Compound & Symmetry & Case & Functional & Remark & Result & expt. \\
\hline
SnPb$_6$SeTe$_6$ & R3m & - & DFT-PBE & doubtful & hole mass (harmonic mean over directions) 0.156 m_e & - \\
Pb2ZrHfO6 & Pm & - & DFT-PBEsol & - & shortest distance from Pb to another atom 2.367 Å & - \\
ZrNi$_3$ & Pm$\bar{3}$m & - & SevenNet-l3i5 (machine-learned potential) & without LO-TO splitting & top optical phonon 267 cm⁻¹ & - \\
InAl$_3$P$_2$As$_2$ & R3m & under biaxial strain of -2.25% in the (0001) plane, other dimensions fixed & DFT-PBE & - & calculated band gap 1.24 eV & - \\
SiO2 & I4/mmm & - & PBE+rVV10L & doubtful: it includes the strain energy of another functional's geometry & energy of formation -2.81 eV per atom & SiO2 (alpha, P3121): formation enthalpy = -910.94 kJ/mol (298 K) \\
SiC & P-6m2 & +2% uniaxial strain along [1-100] & GFN1-xTB (tight binding) & - & mean electron mass 0.85 electron masses & unstrained SiC (α, wurtzite, P63mc): electron mass = 0.6 m_e \\
MgCd$_2$ZnSe$_4$ & Imm2 & - & revPBE & - & hole mass (harmonic mean over directions) 0.289 m_e & - \\
K2CdSiSe4 & I-4 & - & DFT-PBE & - & elastic constant C11 47.97 GPa; elastic constant C12 17.06 GPa; elastic constant C13 17.84 GPa; elastic constant C33 19.14 GPa; elastic constant C44 10.83 GPa & - \\
Nb₂WCN₂ & P3m1, no. 156 & ε_[0001] = +0.8%, uniaxial & DFT-PBE & - & lattice constant a 2.944 Å; lattice constant c 8.709 Å; density 10.40 g/cm³; mean distance to the nearest neighbour 2.211 Å; shortest distance from Nb to its first shell of neighbours 2.221 Å; longest distance from Nb to its first shell of neighbours 2.287 Å & - \\
ScInO$_3$ & R3c & - & DFT (LDA) & - & shear modulus (Hill average) 74.00 GPa; Young's modulus (Hill average) 196.4 GPa; elastic constant C11 315.4 GPa; elastic constant C12 168.1 GPa; elastic constant C13 130.2 GPa & - \\
YBiAl2O6 & P-3m1 & - & DFT-r2SCAN & - & hole mass (harmonic mean over directions) 1.519 m_e & - \\
perovskite-type LaRh$_3$B & - & - & WC & - & lowest optical phonon at the zone centre (negative if imaginary) 81.83 cm⁻¹ & - \\
CoPd$_3$Ni$_2$ & C2/m & uniaxial strain ∥ [001]: -4.5% & DFT (LDA) & - & volume 12.2 Å³ per atom & - \\
Sb$_2$SSeI$_2$ & Pmn2$_1$ & - & PET-MAD-S 1.6+D3(BJ) (machine-learned potential) & - & shear modulus (Hill average) 11.08 GPa; Young's modulus (Hill average) 28.17 GPa; Poisson's ratio (Hill average) 0.271 & - \\
Hf$_2$TiSiO$_8$ & Cmm2 & biaxially strained by -1% in the (100) plane & PET-OMat-S (machine-learned potential) & - & volume 10.8 Å³ per atom & - \\
GaAlSb$_2$ & R3m & uniaxial strain ∥ [0001]: -0.75% & HSE06@PBE & - & calculated smallest direct gap 0.809 eV & - \\
VAlO$_3$ & R3c & alternating spin-up and spin-down (10$\bar{1}$0) planes & HSEsol & - & net moment 0.00 μB per atom & - \\
Hf$_2$Ni$_2$Sn & P4/mbm & uniaxial strain ∥ [001]: -1% & SevenNet-0 (machine-learned potential) & - & energy relative to the unstrained cell 0.284 meV/atom; uniaxial stress, positive in tension -0.551 GPa & - \\
marcasite-type iron diselenide & - & biaxially strained by +2% in the (010) plane & GW (G0W0 from PBE) & - & calculated band gap 0.49 eV & unstrained FeSe2 (Pnnm): band gap = 0.9 eV \\
ZrHfMo$_2$Si$_4$ & Pmm2 & - & DFT-PBEsol & - & density of states within about 0.2 eV of the Fermi level 0.547 states/eV per atom & - \\
AgIn & P$\bar{6}$m2 & uniaxial strain ∥ [11$\bar{2}$0]: -1% & SevenNet-0 (machine-learned potential) & - & energy relative to the unstrained cell 0.022 meV/atom; uniaxial stress, positive in tension -0.034 GPa & - \\
In$_2$AlBN$_4$ & Pm & - & DFT-r2SCAN & - & volume 11.4 Å³ per atom & - \\
MoWO$_6$ & P4mm & biaxially strained by -0.8% in the (001) plane & PBE0@PBE & - & calculated smallest direct gap 2.365 eV & - \\
ZrSn4S8Se2 & P3m1 & - & PET-MAD-S 1.6 (machine-learned potential) & doubtful: it includes the strain energy of another functional's geometry & energy of formation -0.75 eV per atom & - \\
tungsten disulfide (WS$_2$) & - & nanosheet & DFT-PBE & - & electron affinity 3.91 eV & - \\
MoRhAl & Pmmm & - & WC & - & density of states within about 0.2 eV of the Fermi level 1.068 states/eV per atom; mean Fermi velocity 3.903 10⁵ m/s & - \\
KZn₂ & #227 & - & DFT-r2SCAN & - & volume 23.5 Å³ per atom & - \\
InGaAsSb & R3m & biaxially strained by +1.5% in the (0001) plane & DFT (LDA) & - & strain normal to the (0001) plane -0.918 % & - \\
Nb$_6$CoCu & Pm$\bar{3}$ & - & MS2 & - & volume 16.4 Å³ per atom & - \\
NaLaRu$_2$O$_6$ & Amm2 & - & MACE-MPA-0 (machine-learned potential) & - & volume 12.1 Å³ per atom & - \\
LaPb$_3$ & Pm$\bar{3}$m & fixed LaSn$_3$ cell & rev-vdW-DF2 & doubtful: the k-mesh, or the interpolation on it, may be too coarse & density of states within about 0.2 eV of the Fermi level 0.661 states/eV per atom; mean Fermi velocity 5.275 10⁵ m/s & - \\
BaBiS$_2$F & P4/nmm & fixed SrBiS$_2$F cell & PBE+D3(BJ) & doubtful & mean electronic relative permittivity 12.45; long-wavelength refractive index (mean over directions) 3.529 & - \\